| Crystal | Symmetry | Case | Method | Remark | Result |
|---|---|---|---|---|---|
| CsCl-type LiAg | - | - | WC | - | density of states within about 0.2 eV of the Fermi level 0.287 states/eV per atom |
| TiAl2 | I4/mmm | - | GGA-PBEsol | - | density of states within about 0.2 eV of the Fermi level 0.521 states/eV per atom; mean Fermi velocity 4.570 10⁵ m/s; Drude plasma energy (mean over directions) 4.622 eV; Drude plasma energy (in the basal plane) 4.743 eV; Drude plasma energy (along c) 4.370 eV; resistivity times mean free path, ρλ (mean over directions) 13.24 10⁻¹⁶ Ω m² |
| rock-salt ZrC | Fm-3m | at 16 GPa | GGA-PBE | - | density of states within about 0.2 eV of the Fermi level 0.147 states/eV per atom |
| SnGe | F-43m | -0.8% biaxial strain in the (001) plane | GGA-PBEsol | - | density of states within about 0.2 eV of the Fermi level 0.043 states/eV per atom; shear modulus (Hill average) 30.92 GPa; Young's modulus (Hill average) 78.18 GPa; energy relative to the unstrained cell 1.160 meV/atom; mean in-plane stress, positive in tension -0.751 GPa; Poisson's ratio (Hill average) 0.264 |
| YAg$_{2}$Cd | Fm$\bar{3}$m | in the unit cell of MgAg$_{2}$Cd | r²SCAN | - | density of states within about 0.2 eV of the Fermi level 0.566 states/eV per atom; mean Fermi velocity 5.674 10⁵ m/s |
| Cu3Au-type PtCu$_{3}$ | - | +1.5% equibiaxial strain in (111) | GGA-PBEsol | - | density of states within about 0.2 eV of the Fermi level 0.461 states/eV per atom; mean Fermi velocity 5.296 10⁵ m/s; Drude plasma energy (mean over directions) 6.556 eV; Drude plasma energy (in the basal plane) 6.372 eV; Drude plasma energy (along c) 6.909 eV; resistivity times mean free path, ρλ (mean over directions) 9.082 10⁻¹⁶ Ω m² |
| TiMoC | R3m | - | r²SCAN | - | density of states within about 0.2 eV of the Fermi level 0.680 states/eV per atom; mean Fermi velocity 2.636 10⁵ m/s; Drude plasma energy (mean over directions) 3.217 eV; Drude plasma energy (in the basal plane) 3.105 eV; Drude plasma energy (along c) 3.430 eV; resistivity times mean free path, ρλ (mean over directions) 14.71 10⁻¹⁶ Ω m² |
| LuAuGe | P6$_{3}$mc | at 4 GPa | revPBE | doubtful | density of states within about 0.2 eV of the Fermi level 0.137 states/eV per atom |
| B20 PtAl | - | at 1.5 GPa | r²SCAN | - | density of states within about 0.2 eV of the Fermi level 0.155 states/eV per atom |
| AgAuSn | I4/mmm | - | GGA-PBEsol | - | density of states within about 0.2 eV of the Fermi level 0.348 states/eV per atom; shear modulus (Hill average) 25.00 GPa; Young's modulus (Hill average) 69.20 GPa; elastic constant C11 118.2 GPa; elastic constant C12 94.46 GPa; elastic constant C13 84.88 GPa |
| LuBr$_{2}$ | Fm$\bar{3}$m | - | GGA-PBE | - | density of states within about 0.2 eV of the Fermi level 0.875 states/eV per atom; mean Fermi velocity 3.542 10⁵ m/s |
| Hf$_{2}$Pd | I4/mmm | in the unit cell of Hf$_{2}$Cu | GGA-PBEsol | - | density of states within about 0.2 eV of the Fermi level 0.703 states/eV per atom; mean Fermi velocity 4.158 10⁵ m/s; Drude plasma energy (mean over directions) 4.729 eV; Drude plasma energy (in the basal plane) 4.656 eV; Drude plasma energy (along c) 4.871 eV; resistivity times mean free path, ρλ (mean over directions) 11.65 10⁻¹⁶ Ω m² |
| B2 RuAl | Pm$\bar{3}$m | (001) biaxial strain, ε$_{∥}$ = -3%, ε$_{⊥}$ = 0 | GGA-PBE | - | density of states within about 0.2 eV of the Fermi level 0.733 states/eV per atom; mean Fermi velocity 5.880 10⁵ m/s; Drude plasma energy (mean over directions) 8.087 eV; Drude plasma energy (in the basal plane) 8.082 eV; Drude plasma energy (along c) 8.098 eV; resistivity times mean free path, ρλ (mean over directions) 5.424 10⁻¹⁶ Ω m² |
| perovskite-type LuRh$_{3}$B | - | - | LDA | - | density of states within about 0.2 eV of the Fermi level 0.639 states/eV per atom |
| AlB2-type YB2 | P6/mmm | - | WC | - | density of states within about 0.2 eV of the Fermi level 0.319 states/eV per atom; mean Fermi velocity 6.150 10⁵ m/s |
| fluorite-type PtGa$_{2}$ | - | - | LAK | - | density of states within about 0.2 eV of the Fermi level 0.357 states/eV per atom; mean Fermi velocity 11.28 10⁵ m/s |